DFT results

At the DFT-PBE level, Mo4GaSe8 (space group F-43m) (+1.6% biaxial strain in the (001) plane) (remark: doubtful: the smearing may have much effect on the result) shows a net magnetic moment μ of 0.08 μB/atom.
At the PET-OMAD-S (machine-learned potential) level, Sc2CuZnSi4 (space group P-4m2) shows a ΔHf of -0.48 eV per atom.